{"formula": "zinc blende SiGe", "sg": "F-43m, #216", "case": "Ta dopant on a Si site, an ordered alloy, charge -1, spin 1, about Td symmetry, nucleus: Ta with 4 Ge at 2.52 Å, part of the defect and with the most spin", "xc": "DD-PBE0 on HSE06 geometries", "remark": "transition-metal guests' couplings missed their lab check; much of the isotropic part may be the PAW potential's error; the PAW potential made test molecules' isotropic parts too large; the orbital term is left out, and may be large; the isotropic part lacks core polarization", "A_iso(¹⁸¹Ta) [MHz]": -122}
{"formula": "HfZrO4", "sg": "Pc", "case": "Mg on Hf's site next to Ta on Hf's site, polar orthorhombic phase, Hf and Zr in alternate (001) planes, charge -2, spin 1/2, about C1 symmetry, nucleus: Ta with 7 O at 2.01 to 2.31 Å, part of the defect and with the most spin", "xc": "PBEsol on HSE06 geometries", "remark": "transition-metal guests' couplings missed their lab check; much of the isotropic part may be the PAW potential's error; the PAW potential made test molecules' isotropic parts too large; the orbital term is left out, and may be large; the isotropic part lacks core polarization", "A_iso(¹⁸¹Ta) [MHz]": -240}
{"formula": "monoclinic HfO2", "case": "S dopant on an O site paired with a Ta dopant on a Hf site, charge 0, spin 1/2, on the O site with 3 Hf at a mean 2.08 Å, about C1 symmetry, nucleus: Ta with 6 O at 2.08 to 2.21 Å and 1 S at 2.32 Å, part of the defect and with the most spin", "xc": "PBEsol on HSE06 geometries", "remark": "transition-metal guests' couplings missed their lab check; much of the isotropic part may be the PAW potential's error; the PAW potential made test molecules' isotropic parts too large; the orbital term is left out, and may be large; the isotropic part lacks core polarization", "A_iso(¹⁸¹Ta) [MHz]": -233}